First-principles data

Within r2SCAN, NbAu₂ on a diamond (111) substrate is found to have a specific interface energy γi of 3.70 J/m2.

Within r2SCAN, IrSi on ZnS(110) is found to have a specific interface energy γi of 1.82 J/m2.